Crystal, Symmetry, System, Theory, Remark, Bulk modulus B [GPa], experiment
Lu4CO3, Cmmm, -, SevenNet-0 (machine-learned potential), -, 140, -
monoclinic Mn3Co2IrSi6, #12, -, DFT (PBEsol), -, 247, -
rhombohedral Sn2Mg2SeTe3, #166, -, PET-OMAD-S (machine-learned potential), -, 47, -
triclinic C6H6In2F2O4, #2, -, SevenNet-0+D3(BJ) (machine-learned potential), -, 23, -
Sc4PtPd2Zn, R-3m, -, MACE-MPA-0 (machine-learned potential), -, 95, -
monoclinic Cd3Hg2Se3TeS, #8, -, Stillinger-Weber (force field), -, 52, -
orthorhombic Pt3RuNi4, #25, -, r2SCAN meta-GGA, doubtful, 228, -
Ti4CrMoPt2, P4/mmm, on the lattice of Ti4CrMoCo2, PET-OMat-S (machine-learned potential), -, 252, -
rhombohedral HfTi2V2N5, #160, -, SevenNet-l3i5 (machine-learned potential), -, 285, -
CdGaSbSe, R3m, -, DFT (PBEsol), -, 51, -
PbGeSi, P-3m1, -, SevenNet-l3i5 (machine-learned potential), -, 49, -
hexagonal TaCo3, #194, -, SevenNet-0 (machine-learned potential), -, 215, -
Heusler ScPt2Al, -, -, DFT (PBEsol), -, 174, -
orthorhombic Rh2Pt7, #69, on the lattice of Co2Pt7, PET-OMat-S (machine-learned potential), -, 286, -
cubic TiMoCo6, #225, -, r2SCAN meta-GGA, -, 264, -
NpF3, P63/mmc, -, SevenNet-0 (machine-learned potential), -, 114, -
cubic MgAu2Al, #225, -, DFT (PBEsol), -, 116, -
rhombohedral CsRbSn2O3, #166, -, MACE-MPA-0+D3(BJ) (machine-learned potential), -, 20, -
Hg2STe, Pmc21, -, DFT (PBEsol), -, 49, -
Mg2GeS4, Fd-3m, -, r2SCAN meta-GGA, -, 78, -
tetragonal NaBiTi2O6, #99, -, r2SCAN meta-GGA, -, 73, -
rhombohedral Zn7S2Te5, #160, -, Stillinger-Weber (force field), -, 78, -
cubic Sr2UZnO6, #225, -, DFT (PBEsol), -, 128, -
monoclinic K2H2Te, #15, -, PET-OMat-S (machine-learned potential), -, 13, -
rhombohedral HgIn4As4Se, #160, -, PET-OMat-S+D3(BJ) (machine-learned potential), -, 52, -
Ga2Al2PSb3, P1, P1 order with 42% unlike pairs, PET-OMAD-S+D3(BJ) (machine-learned potential), -, 60, -
Al4B2As5Sb, P3m1, -, r2SCAN meta-GGA, -, 79, -
monoclinic Ag3Al5, #8, -, DFT (PBEsol), -, 99, -
ScPtNiCu, Pmmm, -, PET-OMat-S (machine-learned potential), -, 152, -
PdCu4Sn, F-43m, -, MACE-MPA-0 (machine-learned potential), -, 107, -
triclinic CaMgZn2Se4, #1, -, MACE-MPA-0 (machine-learned potential), -, 31, -
orthorhombic Ni3Al, #65, -, r2SCAN meta-GGA, -, 201, "Ni3Al (γ', Pm-3m): bulk modulus 174.3 GPa"